Formula & System & Theory & Remark & Result \\
\hline
a free-standing (100) film of 6 cation layers cut from polar orthorhombic (Pca21) ZrO2 & polar axis c, bare & r2SCAN+rVV10 & this method missed its lab check & Δd_1,2/d$_{bulk}$ (cation layers counted from the surface, average of both surfaces) 1.3 %; Δd_2,3/d$_{bulk}$ (cation layers counted from the surface, average of both surfaces) 0.9 %; Δd_3,4/d$_{bulk}$ (cation layers counted from the surface, average of both surfaces) 0.6 % \\
free-standing HfO$_{2}$ slab (parent phase: polar orthorhombic Pca21, orientation: (100), cation layers: 8) & polar axis c, with 2 × (O replaced by 2 F) on each face per 25 Å² cell & r2SCAN+rVV10 & not checked against measurements & Δd_1,2/d$_{bulk}$ (cation layers counted from the surface, average of both surfaces) 0.9 %; Δd_2,3/d$_{bulk}$ (cation layers counted from the surface, average of both surfaces) 0.0 %; Δd_3,4/d$_{bulk}$ (cation layers counted from the surface, average of both surfaces) 0.0 %; Δd_4,5/d$_{bulk}$ (cation layers counted from the surface, average of both surfaces) 0.0 % \\
T-phase (P42/nmc) Hf$_{0.5}$Zr$_{0.5}$O$_{2}$ (001) film with 2 layers of metal ions and vacuum on both sides & indexed on a 3.6 × 3.6 × 5.2 Å cell, Hf and Zr in alternate planes, in-plane lattice relaxed, with areas as cut, bare, held to its symmetry & r2SCAN+rVV10 & this method missed its lab check; keeps its phase only while its symmetry is held & Δd_1,2/d$_{bulk}$ (cation layers counted from the surface, average of both surfaces) -7.3 % \\